- otherwise hydrogen-terminated Si(110) surface, reaction GeH3CH3(g) → GeH2CH3* + H* (dissociative adsorption) at two bonded surface atoms (bare Si and bare Si), surface supercell of 1.25 nm²: transition-state theory on HSE06-D3(BJ)//r2SCAN+rVV10 (remark: r2SCAN+rVV10 missed its lab check on barriers) log10 of the rate of crossing the barrier in s⁻¹ (from the gas at 1 Torr, per free site, 400 °C) 2.9, log10 of the rate of crossing the barrier in s⁻¹ (from the gas at 1 Torr, per free site, 600 °C) 2.7, log10 of the rate of crossing the barrier in s⁻¹ (from the gas at 1 Torr, per free site, 800 °C) 2.5, log10 of the rate of crossing the barrier in s⁻¹ (from the gas at 1 Torr, per free site, 1000 °C) 2.5, log10 of the rate constant of crossing the barrier in s⁻¹ (from the adsorbed state, 400 °C) 9.4, log10 of the rate constant of crossing the barrier in s⁻¹ (from the adsorbed state, 600 °C) 10.1
- α-cristobalite SiO2(101) with 4.9 single silanols per nm², reaction O-SiMe2(NMe2)* + H2O → O-SiMe(NMe2)(OH)* + CH4 (co-reactant's ligand exchange; following O-H* + SiMe2(NMe2)2 → O-SiMe2(NMe2)* + HNMe2; the grafted Si is bonded to one O of the surface), 1.63 nm² cell: transition-state theory on r2SCAN+rVV10 (remark: this method missed its lab check on barriers; a higher saddle may lie on the way) log10 of the rate of crossing the barrier in s⁻¹ (from the gas at 1 Torr, per free site, 100 °C) -19.5, log10 of the rate of crossing the barrier in s⁻¹ (from the gas at 1 Torr, per free site, 200 °C) -15.0, log10 of the rate of crossing the barrier in s⁻¹ (from the gas at 1 Torr, per free site, 300 °C) -12.0, log10 of the rate of crossing the barrier in s⁻¹ (from the gas at 1 Torr, per free site, 400 °C) -9.9, log10 of the rate constant of crossing the barrier in s⁻¹ (from the adsorbed state, 100 °C) -17.9, log10 of the rate constant of crossing the barrier in s⁻¹ (from the adsorbed state, 200 °C) -11.5